Computed values

According to PBEsol, Sn_Ti at the (113) twin boundary in C54 TiSi2 (one solute atom per 0.72 nm², Miller indices for the setting with short a, intermediate b and long c) (remark: not checked against measurements; the solute relaxes over 1 Å off that site) has a segregation energy from a substitutional site in bulk TiSi2 (negative if bound) (most stable site) of -1.93 eV.
At the r2SCAN level, Ru substituting for Ti at the coincidence interface of C54 TiSi2(001) with Ru(0001) (substituting on the most open Ti site, one solute atom per 0.79 nm², matched at 1:3 surface cells, rotated by 29.9°, Ru strained by 2% and 1.4%, with a the shortest axis and c the longest) (remark: not checked against measurements; an idealized interface, with no sites tried inside the Ru) shows a segregation energy from a substitutional site in bulk TiSi2 (negative if bound) of 0.06 eV.
At the r2SCAN level, Ru replacing Ti at the Ta-terminated WC-type TaN(0001)/C54 TiSi2(001) coincidence interface (substituting on the most open Ti site, one solute atom per 1.38 nm², matched at 7:19 surface cells, rotated by 4.2°, TaN strained by -1.2% and -1.8%, with a the shortest axis and c the longest) (remark: not checked against measurements; an idealized interface, with no sites tried inside the TaN; the host has moments that may be an artifact) shows a segregation energy from a substitutional site in bulk TiSi2 (negative if bound) of -0.65 eV.